Within r2SCAN, AgRh2Sr5 (space group I4/mcm) is found to have a real dielectric function ε1(633 nm) of -2.1 and an imaginary part of the dielectric function at 633 nm of 15.